DFT results

| Compound | Symmetry | Theory | Result |
|---|---|---|---|
| monoclinic C13H13BrO3 | Cc | r2SCAN+rVV10 | nearest neighbours (C–H) 1.08 Å; nearest neighbours (C–O) 1.22 Å; nearest neighbours (C–C) 1.39 Å; nearest neighbours (C–Br) 1.91 Å |
| orthorhombic Y3Ru2Ge2 | Pbcm | DFT (r2SCAN) | volume 20.6 Å³/atom |
| monoclinic C16H14CdN6 | P2_1/c | r2SCAN+rVV10 | mean Bader basin volume (Cd) 15.3 Å³; mean Bader basin volume (C) 10.5 Å³; mean Bader basin volume (N) 13.7 Å³; mean Bader basin volume (H) 6.1 Å³ |
| orthorhombic La2Pd9Al | Cmmm | DFT (r2SCAN) | electrons per atom (filled shells, La 5d) 1.9; band centre from the Fermi level (filled shells, La 5d) -2.80 eV; electrons per atom (filled shells, La 4f) 0.2; band centre from the Fermi level (filled shells, La 4f) -2.19 eV; electrons per atom (filled shells, Pd 4d) 9.3; band centre from the Fermi level (filled shells, Pd 4d) -2.78 eV |
| tetragonal CaAl | I4/mmm | DFT (r2SCAN) | nearest neighbours (Al–Al) 2.75 Å; nearest neighbours (Ca–Al) 3.24 Å |
| triclinic Ba4GaSn | P-1 | DFT (r2SCAN) | net moment 0.15 μB/atom |
| tetragonal La2Rh4Ga3Al | P-4m2 | DFT (r2SCAN) | shear modulus 34.1 GPa; Young's modulus 93.8 GPa; Poisson ratio 0.37; density 8.17 g/cm³; hydrostatic bulk modulus 124 GPa; universal anisotropy index 0.05 |
| tetragonal Li2In5 | P4/mbm | DFT (r2SCAN) | volume 22.8 Å³/atom |
| cubic K3FeF6 | Fm-3m | r2SCAN+U | Neel temperature 0.83 K; mean field temperature 1.1 K; Curie Weiss temperature -1.6 K; magnon bandwidth 0.14 meV |
| triclinic NaZnPOS3 | P1 | DFT (r2SCAN) | mean electron mass 0.97 m_e |
| triclinic C8H21Cl2NOPdS2 | P-1 | r2SCAN+rVV10 shifted to the HSE06 gap | refractive index at 589 nm (at 28° from a) 1.71; refractive index at 589 nm (at 30° from c) 1.80; refractive index at 589 nm (nearly perpendicular to the ac plane) 1.86 |
| cubic CrMnFeGa | F-43m | DFT (r2SCAN) | states at the Fermi level per eV per atom of its element (Cr 3d) 0.47; states at the Fermi level per eV per atom of its element (Mn 3d) 0.26; states at the Fermi level per eV per atom of its element (Fe 3d) 1.39; states at the Fermi level per eV per atom of its element (Ga 4s) 0.025; states at the Fermi level per eV per atom of its element (Ga 4p) 0.15 |
| HfTaMo14 | Cmmm | DFT (r2SCAN) | states at the Fermi level per eV per atom of its element (Hf 5d) 0.25; states at the Fermi level per eV per atom of its element (Ta 5d) 0.29; states at the Fermi level per eV per atom of its element (Mo 4d) 0.44 |
| monoclinic AsTeSe4 | C2/m | r2SCAN+rVV10 | plasma frequency 3.34 eV; rms Fermi velocity 4.93 ×10⁵ m/s; resistivity times mean free path 22.5 ×10⁻¹⁶ Ω m²; lowest plasma frequency 2.94 eV; highest plasma frequency 3.56 eV; resistivity times mean free path along best axis 20.0 ×10⁻¹⁶ Ω m² |
| tetragonal VRuAg2 | P4/nmm | DFT (r2SCAN) | absorption of a small sphere in water (400 to 700 nm) 13 μm²/μm³; absorption of a small sphere in water (700 to 1350 nm) 3.6 μm²/μm³ |
| trigonal RbK2ScV2O8 | P-3m1 | DFT (r2SCAN) | mean Bader charge (Rb) 0.89 e; mean Bader charge (K) 0.85 e; mean Bader charge (Sc) 2.16 e; mean Bader charge (V) 2.23 e; mean Bader charge (O) -1.15 e |
| monoclinic Y2Pd2Cu | C2/m | DFT (r2SCAN) | permittivity at 633 nm (ε1) -2.5; permittivity at 633 nm (ε2) 14 |
| monoclinic Mg2CoSn2 | P2_1/m | DFT (r2SCAN) | mean Bader basin volume (Mg) 7.5 Å³; mean Bader basin volume (Co) 18.5 Å³; mean Bader basin volume (Sn) 35.8 Å³ |
| PtZnIn | P-62m | DFT (r2SCAN) | resistivity times mean free path along worst axis 15.3 ×10⁻¹⁶ Ω m² |
| tetragonal SrCaRuO4 | I4mm | DFT (r2SCAN) | site moments (Ru) 1.09 μB |
| rhombohedral TlH3F4 | R-3c | DFT (r2SCAN) | energy above hull 0.0 meV/atom; cohesive energy 3.35 eV/atom; density 4.54 g/cm³; formation energy with spin-orbit coupling -1.744 eV/atom |
| trigonal NaTlNbCl6 | P-31c | hybrid DFT (HSE06) | sizes of the largest moments within atomic spheres (Nb) 0.64 μB |
| monoclinic Pb2CeMnO6 | C2/m | r2SCAN+U | sizes of spin moments (with spin-orbit coupling, Mn) 2.62 μB |
| Sr2MgSbO6 | Fm-3m | hybrid DFT (HSE06) | theoretical band gap 0.00 eV |